Computed values

hexagonal Ti2AlN (titanium aluminum nitride) (space group P63/mmc, No. 194), substitutional Mn on the Al site by RPBE on r²SCAN geometries => μ(Mn) 3.30 μ_B